First-principles data

1. trigonal WSe2 (P-3m1, No. 164), at 8 GPa: PET-OMAD-S (machine-learned potential) (remark: doubtful: it includes the strain energy of another functional's geometry) enthalpy with the P-6m2 phase taken as zero 143.2 meV/atom
2. Co3Ni (Pm-3m), at 8 GPa: MEAM (force field) enthalpy with the P-6m2 phase taken as zero -6.10 meV/atom